With rev-vdW-DF2, we obtain for an ordered monolayer of the phosphonic acid C12H27O3P (R-PO(OH)2 → RPO3H* + ½ H2, R = dodecyl) on clean RuAl(110) (remark: this kind of calculation missed its lab check; r2SCAN+rVV10's magnetism here may be an artefact) a packing density with the lower energy per molecule (3.19 vs. 3.99) of 3.19 molecules/nm². With RPBE + defect scattering theory, we obtain for C at a vacancy of Ni near Ni on Al's site in trigonal Ni2Al3 [P-3m1, #164] (single substitution at one Al site, Wyckoff 2d) (remark: not checked against measurements; another form has nearly the same energy) a Δρ_0,avg/c in the dilute limit of 27.8 μΩ cm per at.%.